First-principles data

a free film of rock salt (Fm-3m) AlN, with water at a chemical potential of -1.5 eV from a free molecule's energy at 0 K, from bulk and surface energies alone by LDA on r²SCAN+rVV10 geometries (remark: the same calculation in r2SCAN+rVV10 missed its lab check; rough under about 2 nm) → thickness below which it is more stable than the wurtzite (P63mc) phase (at that phase's density) 0.51 nm